Crystal & Space group & Case & Functional & Remark & Result \\
\hline
isolated Cs atom on unsupported graphene with a divacancy whose rim has 4 C sites occupied by N & - & where it lands, in a periodic sheet of 70 atoms & r²SCAN+rVV10 & - & adatom-side work function 3.20 eV \\
adlayer of atomic C on Si-terminated PtSi(011) (axes b < a < c) & - & 1.58 nm² cell & rev-vdW-DF2 & the surface itself rearranges; lies above a mixture of thinner and denser layers in rev-vdW-DF2 & work function at a coverage of 5.7 per nm² 5.00 eV; mean Bader charge per adsorbate at 5.7 per nm² -1.68 e; work function at a coverage of 6.3 per nm² 4.77 eV; mean Bader charge per adsorbate at 6.3 per nm² -1.68 e; work function at a coverage of 7.6 per nm² 4.91 eV; mean Bader charge per adsorbate at 7.6 per nm² -1.66 e \\
TiN & Fm-3m & free-standing 0.64 nm thick (100) film, 3 atomic layers, with 5.6 F atoms/nm² adsorbed in an ordered layer on the top face & RPBE on rescaled r²SCAN geometries & this method missed its lab check on elements' work functions & work function Φ averaged over both faces 4.06 eV \\
surface-bound CH$_{3}$ on the mixed Al/Sc-terminated (111) plane of Al$_{3}$Sc & - & 1.16 nm² cell & rev-vdW-DF2 & - & work function at a coverage of 0.9 per nm² 4.29 eV; mean Bader charge per adsorbate at 0.9 per nm² -0.76 e; work function at a coverage of 3.4 per nm² 3.88 eV; mean Bader charge per adsorbate at 3.4 per nm² -0.77 e; work function at a coverage of 5.2 per nm² 3.71 eV; mean Bader charge per adsorbate at 5.2 per nm² -0.76 e \\
adlayer of WCp on W(110) & - & 1.14 nm² cell & rev-vdW-DF2 & lies above a mixture of thinner and denser layers in rev-vdW-DF2 & work function at a coverage of 1.8 per nm² 3.83 eV; mean Bader charge per adsorbate at 1.8 per nm² -0.42 e; work function at a coverage of 2.6 per nm² 3.61 eV; mean Bader charge per adsorbate at 2.6 per nm² -0.29 e; work function at a coverage of 4.4 per nm² 3.57 eV; mean Bader charge per adsorbate at 4.4 per nm² -0.35 e \\
atomic fluorine adsorbed as a layer on Al/Co-terminated CoAl(110) & - & 0.91 nm² cell & rev-vdW-DF2 & lies above a mixture of thinner and denser layers in rev-vdW-DF2 & work function at a coverage of 6.6 per nm² 5.15 eV; mean Bader charge per adsorbate at 6.6 per nm² -0.89 e \\
adlayer of CH$_{3}$O on the Si termination of C54-structured TiSi$_{2}$(111) & - & 1.36 nm² cell & rev-vdW-DF2 & - & work function at a coverage of 0.7 per nm² 4.32 eV; mean Bader charge per adsorbate at 0.7 per nm² -0.83 e \\
one Ir atom on free-standing pristine graphene, at 2% biaxial tension & - & where it lands, in a periodic sheet of 72 atoms & r²SCAN+rVV10 & - & adatom-side work function 4.27 eV \\